Simulation summary

According to r²SCAN, Co3C2 (C2/m) has a formation energy from the elements of 0.08 eV atom⁻¹. At the r2SCAN+rVV10 level, Y2ZrGeTe6 (Pmn21) shows a formation energy from the elements of -1.07 eV atom⁻¹.